compound; symmetry; expt.; theory; bulk modulus [GPa]
BaLaHf2N4; P4/nmm; -; r²SCAN; 121
Mo2N; I41/amd; Mo2N (phase not stated): bulk modulus 301 GPa; r²SCAN; 320
Sr7GeN6; Pbcn; -; r²SCAN; 67
Na7Be8MnSiO4(AsO4)7; C2; -; r²SCAN; 71